{"compound": "rutile TiO2 with 1 Ti replaced by Al and 1 by Ta in a supercell of 8 formula units", "system": "lowest arrangement found, (101) film clamped to the lattice of SnO2, space group P1, the ideal rutile cell's axes, single domain at 0 K and fixed strain", "method": "r²SCAN+rVV10 with PBEsol's Born charges and ε∞", "remark": "this method missed its lab check; for one orientation of the dopants; the cell is polar, so this may be a frozen ferroelectric's response; r2SCAN+rVV10 missed a lab check of how strain shifts anatase's soft mode; undoped rutile TiO2 comes out much too soft", "field-induced polarization perpendicular to the film at 1 MV/cm, for the softer field polarity [μC cm⁻²]": 10.03, "out-of-plane energy storage density at 1 MV/cm (softer polarity) [J/cm³]": 4.34}
{"compound": "perovskite SrTiO3 with 3 Ba for Sr in 4 formula units", "system": "lowest arrangement found, (001) film at -3% biaxial strain, space group P4mm, pseudocubic axes a ≤ b, single domain at 0 K and fixed strain", "method": "PBEsol", "remark": "the same calculation in r2SCAN+rVV10 missed its lab check; for one orientation of the dopants; the cell is polar, so this may be a frozen ferroelectric's response; r2SCAN+rVV10 missed a lab check of how strain shifts anatase's soft mode; omits the quantum motion that keeps real SrTiO3 non-polar", "field-induced polarization perpendicular to the film at 1 MV/cm, for the softer field polarity [μC cm⁻²]": 1.95, "out-of-plane energy storage density at 1 MV/cm (softer polarity) [J/cm³]": 0.99}
{"compound": "4-formula-unit SrTiO3 perovskite supercell with 1 Zr substituted for Ti", "system": "(111) film clamped to the lattice of SrRuO3, space group P1, pseudocubic axes a ≤ b ≤ c, single domain at 0 K and fixed strain", "method": "PBEsol", "remark": "the same calculation in r2SCAN+rVV10 missed its lab check; for one orientation of the dopants; seems to include a switch that may be irreversible; the cell is polar, so this may be a frozen ferroelectric's response; r2SCAN+rVV10 missed a lab check of how strain shifts anatase's soft mode; omits the quantum motion that keeps real SrTiO3 non-polar", "field-induced polarization perpendicular to the film at 1 MV/cm, for the softer field polarity [μC cm⁻²]": 20.89, "out-of-plane energy storage density at 1 MV/cm (softer polarity) [J/cm³]": 4.14}
{"compound": "rutile TiO2 with 1 Al for Ti and 1 interstitial H in 8 formula units", "system": "lowest arrangement found, (001) film at +2% biaxial strain, space group P1, the ideal rutile cell's axes a ≤ b, single domain at 0 K and fixed strain", "method": "LDA", "remark": "the same calculation in r2SCAN+rVV10 missed its lab check; r2SCAN+rVV10 missed a lab check of how strain shifts anatase's soft mode; undoped rutile TiO2 comes out much too soft", "field-induced polarization perpendicular to the film at 1 MV/cm, for the softer field polarity [μC cm⁻²]": 12.29, "out-of-plane energy storage density at 1 MV/cm (softer polarity) [J/cm³]": 5.79}
{"compound": "oxygen-deficient Al-doped rutile TiO2 (2 Ti-site Al and 1 O vacancy in 8 f.u.)", "system": "lowest arrangement found, (110) film strained 50% of the way to the lattice of SnO2, space group P1, the ideal rutile cell's axes a ≤ b, single domain at 0 K and fixed strain", "method": "r²SCAN+rVV10 with PBEsol's Born charges and ε∞", "remark": "this method missed its lab check; functionals disagree on whether it's polar; the field probably drives it into or near another form; the cell is polar, so this may be a frozen ferroelectric's response; r2SCAN+rVV10 missed a lab check of how strain shifts anatase's soft mode; undoped rutile TiO2 comes out much too soft", "field-induced polarization perpendicular to the film at 1 MV/cm, for the softer field polarity [μC cm⁻²]": 17.13, "out-of-plane energy storage density at 1 MV/cm (softer polarity) [J/cm³]": 12.08}
{"compound": "perovskite SrTiO3 with 1 Ba for Sr in 4 formula units", "system": "(110) film at -2% biaxial strain, space group Pmm2, pseudocubic axes a ≤ b, single domain at 0 K and fixed strain", "method": "PBEsol", "remark": "the same calculation in r2SCAN+rVV10 missed its lab check; functionals disagree on how polar it is; for one orientation of the dopants; seems to include a switch that may be irreversible; the cell is polar, so this may be a frozen ferroelectric's response; r2SCAN+rVV10 missed a lab check of how strain shifts anatase's soft mode; omits the quantum motion that keeps real SrTiO3 non-polar", "field-induced polarization perpendicular to the film at 1 MV/cm, for the softer field polarity [μC cm⁻²]": 55.21, "out-of-plane energy storage density at 1 MV/cm (softer polarity) [J/cm³]": 4.89}
{"compound": "4-formula-unit SrTiO3 perovskite supercell with 1 Ba substituted for Sr", "system": "(001) film clamped to the lattice of LaNiO3, space group Cmm2, pseudocubic axes a ≤ b, single domain at 0 K and fixed strain", "method": "LDA", "remark": "the same calculation in r2SCAN+rVV10 missed its lab check; for one orientation of the dopants; the cell is polar, so this may be a frozen ferroelectric's response; r2SCAN+rVV10 missed a lab check of how strain shifts anatase's soft mode; omits the quantum motion that keeps real SrTiO3 non-polar", "field-induced polarization perpendicular to the film at 1 MV/cm, for the softer field polarity [μC cm⁻²]": 3.34, "out-of-plane energy storage density at 1 MV/cm (softer polarity) [J/cm³]": 1.69}
{"compound": "rock-salt MgO with 1 Be for Mg in 16 formula units", "system": "(001) film clamped to the lattice of TiN, space group Cm, pseudocubic axes a ≤ b, single domain at 0 K and fixed strain", "method": "PBEsol", "remark": "not checked against measurements; r2SCAN+rVV10 missed a lab check of how strain shifts anatase's soft mode; r2SCAN+rVV10 misses the rise in permittivity seen in real (Be,Mg)O films", "field-induced polarization perpendicular to the film at 1 MV/cm, for the softer field polarity [μC cm⁻²]": 0.83, "out-of-plane energy storage density at 1 MV/cm (softer polarity) [J/cm³]": 0.42}